crystal & symmetry & method & result \\
\hline
SrHfV$_2$O$_8$ & No. 12 & r2SCAN+SOC & valence-band spin splitting 0.00 meV; valence-band linear Rashba/Dresselhaus spin-splitting coefficient 0.00 eV Å; spin splitting Δ$_{CB}$ 0.00 meV; SOC-induced spin-splitting parameter α (conduction band) 0.00 eV Å \\
Pr$_2$ZrSe$_5$ & No. 62 & r²SCAN & mean Pr Bader volume 20.0 Å3; mean Zr Bader volume 13.7 Å3; mean Se Bader volume 29.2 Å3 \\
Sc$_4$Sb$_2$TeSe & No. 10 & r²SCAN & second-order elastic constant C$_{11}$ 125 GPa; second-order elastic constant C$_{12}$ 37.1 GPa; second-order elastic constant C$_{13}$ 50.5 GPa; second-order elastic constant C$_{22}$ 125 GPa; second-order elastic constant C$_{23}$ 50.9 GPa; second-order elastic constant C$_{33}$ 113 GPa \\
PdPtAu$_2$ & No. 160 & r²SCAN & real part of the relative permittivity at 633 nm -11; absorptive part ε$_2$ of the complex permittivity for 633 nm light 21 \\
C2H7N7O & P21/c & r2SCAN+rVV10 & C 2p electron count per atom (filled states) 1.8; DOS-weighted average of E − E$_{VBM}$ over occupied C 2p states -6.40 eV; H 1s electron count per atom (filled states) 0.5; DOS-weighted average of E − E$_{VBM}$ over occupied H 1s states -7.87 eV; O 2p electron count per atom (filled states) 4.8; DOS-weighted average of E − E$_{VBM}$ over occupied O 2p states -3.08 eV \\
Tl2HgGeTe4 & I-42m & r2SCAN+rVV10 & bandgap pressure coefficient α$_P$ -207 meV/GPa; calculated hydrostatic deformation potential of the gap (dE_g/dlnV) 5.62 eV; calculated V(∂E$_g$^dir/∂V) 4.59 eV; bulk modulus of elasticity 27.2 GPa \\
ScPt & No. 62 & r²SCAN & N_3d(E$_F$) of Sc in states/(eV·Sc atom) 0.69; N_5d(E$_F$) of Pt in states/(eV·Pt atom) 0.10 \\
SrAg$_2$HfF$_8$ & No. 47 & r²SCAN & electric field gradient (EFG) V$_{zz}$ at hafnium nuclei 24.7 ×10²¹ V/m²; η of the EFG at Hf 0.91; size of the Hf NMR quadrupolar coupling C$_Q$ 2015 MHz; highest Hf NQR frequency 393 MHz \\